the gas-phase abstraction SiH2Cl2 + SiCl3 → SiH2Cl + SiCl4 was studied in CCSD(T)//ωB97X-D3(BJ), where its reaction enthalpy at 298 K equals 3.8 kJ/mol. Within optB88-vdW//PBE0-D3(BJ), the gas-phase reaction SiBr(CH3)3 → C2H6 + SiBrCH3 (remark: not checked against measurements) is found to have a reaction enthalpy at 298 K of 225.1 kJ/mol.